Simulation summary

| Compound | Symmetry | Method | Result | measured |
|---|---|---|---|---|
| orthorhombic zinc tantalate | - | HSE06 | theoretical least direct gap 4.73 eV; theoretical band gap with spin-orbit coupling 4.61 eV | band gap = 4.36 eV |
| BaPdO₃ | P6₃cm | HSE06 | theoretical least direct gap 3.61 eV; density 6.44 g/cm³; energy above competing phases -30 meV/atom | - |